First-principles data

According to B2GP-PLYP-D3(BJ)//ωB97X-D3(BJ), the gas-phase dissociative electron attachment e⁻ + Ta(O)Me → TaO⁻ + CH3 (remark: not checked against measurements; spin-contaminated) has a thermochemical threshold at 0 K of 1.88 eV.
At the B2GP-PLYP-D3(BJ)//ωB97X-D3(BJ) level, the gas-phase dissociative electron attachment e⁻ + SiClBr2 → SiBr2 + Cl⁻ (remark: not checked against measurements) shows a thermochemical threshold at 0 K of -0.65 eV.
At the r²SCAN-D4//ωB97X-D3(BJ) level, the gas-phase dissociative ionization e⁻ + Co(CO)2 → Co(CO)⁺ + CO + 2 e⁻ (remark: not checked against measurements) shows a thermochemical threshold at 0 K of 9.32 eV.
At the CCSD(T)//ωB97X-D3(BJ) level, the gas-phase reaction e + PbI4 → PbI3 + I⁺ + 2e (remark: not checked against measurements) shows a thermochemical threshold at 0 K of 11.79 eV.